{"compound": "reduced-density amorphous InGaZnO4 (ρ = 5.24 g cm⁻³)", "system": "O atom (bonded to 2 Ga and 1 Zn; 2.80 Å from the defect) at an O vacancy (charge +2; the missing O was bonded to 2 In and 1 Zn; nearest metals In at 2.0 Å, In at 2.1 Å, Zn at 2.3 Å, Ga at 3.1 Å and Zn at 3.2 Å)", "method": "LAK on r2SCAN geometries", "remark": "such values missed their lab check; a learned potential made the glass; includes a lasting rearrangement of the glass; the sign means little, as η is near 1", "electric quadrupole coupling constant C_Q of the O-17 nucleus [MHz]": -2.73}